Computed values

Within r2SCAN+rVV10, LiTaF6 (space group R-3) is found to have a modulus of rigidity of 24 GPa and a Young's modulus of elasticity of 53 GPa.
Within PBE, Ba2BiIrO6 (space group #148) is found to have a mass density of 8.19 g/cm³, an energy relative to competing phases of 10 meV per atom, a cohesive energy (E_coh) of 4.95 eV/atom and a density of states at the Fermi energy of 0.44 per eV per atom.
Within r2SCAN, ordered K0.5Li0.5FeO2 (space group #7) is found to have a net magnetic moment μ of 0.00 μB/atom.
NaTl2IrF6 (space group Fm-3m) was studied in HSE06, where its computed E_gap equals 3.65 eV.
Within PBE, CdP2O6 (space group #121) is found to have a net magnetic moment μ of 0.00 μB/atom.
Within PBE, PdZrF6 (space group R-3) is found to have a computed direct gap Eg^dir of 1.54 eV.
Within r2SCAN, Li4PdO4 (space group #12) (spin polarization neglected) is found to have an average volume per atom of 10.2 Å³ per atom.
Within r2SCAN, DyNiGe3 (space group Cmmm) is found to have an average volume per atom of 17.7 Å³ per atom.